Calculated properties

formula & space group & system & functional & remark & E_f [eV] \\
\hline
ZnCdS2 & R3m & neutral Cd vacancy (site 2 of 2), supercell size: 32 atoms, reference: pure elements & DFT (PBEsol) & doubtful & 3.51 \\